DFT results

[DFT-r2SCAN] MoB₂ (P6₃/mmc): density = 7.134 g/cm3, mean nearest-neighbor separation = 1.935 Å, a-axis lattice constant = 3.014 Å, c lattice constant = 13.91 Å, average distance from the Mo site to its 10 nearest neighbors = 2.337 Å; vs experiment: MoB2 (AlB2 type, P6/mmm): density 7780 kg/m³
[rVV10] V₃Se₂ (I4/mmm): density = 6.049 g/cm3, mean nearest-neighbor separation = 2.590 Å, a-axis lattice constant = 3.197 Å, c lattice constant = 16.69 Å, average distance from the Se site to its 5 nearest neighbors = 2.590 Å
[DFT-HSE06] Na2LaBiSe4 (P2/m): density = 5.301 g/cm3, mean nearest-neighbor separation = 2.989 Å, a-axis lattice constant = 7.433 Å, lattice parameter b = 4.282 Å, c lattice constant = 7.407 Å, conventional unit-cell parameter β = 109.4 degrees
[DFT-r2SCAN] ScTaO₄ (C2/c): density = 7.294 g/cm3, mean nearest-neighbor separation = 1.938 Å, a-axis lattice constant = 6.764 Å, lattice parameter b = 10.61 Å, c lattice constant = 4.931 Å, conventional unit-cell parameter β = 131.7 degrees
[DFT-r2SCAN] rock-salt TaC (Fm-3m), -0.5% biaxial strain in the (110) plane: density = 14.52 g/cm3, mean nearest-neighbor separation = 2.220 Å, shortest Ta–neighbor distance in the first coordination shell = 2.220 Å, maximum distance from Ta to its first-shell neighbors = 2.230 Å, strain perpendicular to the (110) plane = 0.354 %; vs experiment: unstrained TaC (NaCl type, Fm-3m): density 14.5 g/cm³ (X-ray density)
[DFT-PBEsol] PbMoF6 (R-3): density = 4.565 g/cm3, mean nearest-neighbor separation = 2.016 Å
[DFT-r2SCAN] In2AlAs3 (Imm2): density = 5.042 g/cm3, mean nearest-neighbor separation = 2.518 Å, a-axis lattice constant = 4.212 Å, lattice parameter b = 12.63 Å, c lattice constant = 5.960 Å, average distance from the As site to its 4 nearest neighbors = 2.582 Å
[rVV10] Sn4Se3S5 (Cm): density = 4.844 g/cm3, mean nearest-neighbor separation = 2.668 Å, a-axis lattice constant = 13.20 Å, lattice parameter b = 7.627 Å, c lattice constant = 5.940 Å, conventional unit-cell parameter β = 90.36 degrees
[DFT-r2SCAN] VWMoSi₆ (Fmm2): density = 7.010 g/cm3, mean nearest-neighbor separation = 2.571 Å, a-axis lattice constant = 4.500 Å, lattice parameter b = 7.794 Å, c lattice constant = 13.49 Å, average distance from the V site to its 10 nearest neighbors = 2.584 Å
[DFT-PBEsol] VTaNb (P3m1): density = 11.13 g/cm3, mean nearest-neighbor separation = 2.732 Å, a-axis lattice constant = 4.479 Å, c lattice constant = 2.790 Å, average distance from the V site to its 14 nearest neighbors = 2.944 Å
[DFT-r2SCAN] YSi₂ (C2/m): density = 3.647 g/cm3, mean nearest-neighbor separation = 2.455 Å, a-axis lattice constant = 5.779 Å, lattice parameter b = 5.697 Å, c lattice constant = 8.034 Å, conventional unit-cell parameter β = 92.51 degrees; vs experiment: YSi2 (orthorhombic, distorted ThSi2 type, Imma): density 4.5 g/cm³
[DFT-PBEsol] K₂SCl₆ (Fm3̄m): density = 2.391 g/cm3, mean nearest-neighbor separation = 2.553 Å, a-axis lattice constant = 9.645 Å, average distance from the K site to its 12 nearest neighbors = 3.412 Å
[DFT-PBEsol] Pd5Pt (P4/mmm): density = 13.77 g/cm3, mean nearest-neighbor separation = 2.738 Å, a-axis lattice constant = 2.752 Å, c lattice constant = 11.57 Å, average distance from the Pt site to its 12 nearest neighbors = 2.747 Å
[HSE06+D3] ordered ScIn₀.₅Ga₀.₅S₃ (Pm): density = 3.236 g/cm3, mean nearest-neighbor separation = 2.388 Å, a-axis lattice constant = 6.330 Å, lattice parameter b = 3.768 Å, c lattice constant = 10.14 Å, conventional unit-cell parameter β = 97.79 degrees
[DFT-HSE06] Zn₂TiSnO₆ (R3): density = 6.108 g/cm3, mean nearest-neighbor separation = 1.952 Å, a-axis lattice constant = 5.178 Å, c lattice constant = 13.81 Å, average distance from the Sn site to its 6 nearest neighbors = 2.063 Å
[DFT-r2SCAN] AuLi (I4₁/amd): density = 10.95 g/cm3, mean nearest-neighbor separation = 2.737 Å, a-axis lattice constant = 3.870 Å, c lattice constant = 8.261 Å, average distance from the Li site to its 12 nearest neighbors = 2.799 Å
[DFT-r2SCAN] ordered Sn₀.₂₅Si₀.₆₂₅Ge₀.₁₂₅ (Pm): density = 3.914 g/cm3, mean nearest-neighbor separation = 2.430 Å, a-axis lattice constant = 7.044 Å, lattice parameter b = 4.068 Å, c lattice constant = 7.071 Å, conventional unit-cell parameter β = 109.4 degrees
[DFT-r2SCAN] Au₄CuGaAs (P4/mmm): density = 13.44 g/cm3, mean nearest-neighbor separation = 2.716 Å, average distance from the Au site to its 11 nearest neighbors = 2.877 Å
[DFT-r2SCAN] MnPd₂Pb (Fm3̄m): density = 11.42 g/cm3, mean nearest-neighbor separation = 2.820 Å, a-axis lattice constant = 6.513 Å, average distance from the Pb site to its 8 nearest neighbors = 2.820 Å
[DFT-r2SCAN] Rb2KNa3F6 (C2): density = 3.150 g/cm3, mean nearest-neighbor separation = 2.347 Å, a-axis lattice constant = 5.914 Å, lattice parameter b = 12.20 Å, c lattice constant = 5.928 Å, conventional unit-cell parameter β = 104.4 degrees
[DFT-r2SCAN] ScAlSi2O7 (C2): density = 3.475 g/cm3, mean nearest-neighbor separation = 1.688 Å, a-axis lattice constant = 6.307 Å, lattice parameter b = 8.121 Å, c lattice constant = 4.583 Å, conventional unit-cell parameter β = 102.2 degrees
[DFT-r2SCAN] CdCuZn₂ (P4/mmm): density = 8.524 g/cm3, mean nearest-neighbor separation = 2.616 Å, a-axis lattice constant = 3.021 Å, c lattice constant = 6.545 Å, average distance from the Cd site to its 14 nearest neighbors = 2.969 Å
[DFT-r2SCAN] ordered Cd₀.₇₅Mg₀.₂₅S₀.₅Se₀.₅ (P3m1): density = 4.578 g/cm3, mean nearest-neighbor separation = 2.560 Å, a-axis lattice constant = 4.221 Å, c lattice constant = 13.72 Å, average distance from the Mg site to its 4 nearest neighbors = 2.572 Å
[DFT-r2SCAN] ZrMo₂C (P6₃/mmc): density = 8.145 g/cm3, mean nearest-neighbor separation = 2.358 Å, a-axis lattice constant = 3.087 Å, c lattice constant = 14.59 Å, average distance from the Mo site to its 3 nearest neighbors = 2.122 Å